rev-vdW-DF2 gives Rh(CH2CHCCH2)Cp adsorbed on Rh(211) a shortest bond from adsorbate Rh to surface Rh of 2.56 Å, a shortest bond from adsorbate C to surface Rh of 2.12 Å, a shortest bond from adsorbate H to surface Rh of 1.96 Å, a longest Rh-C bond length within the adsorbate of 2.23 Å, a longest C-C bond length within the adsorbate of 1.48 Å and a C-H bond length within the adsorbate of 1.14 Å.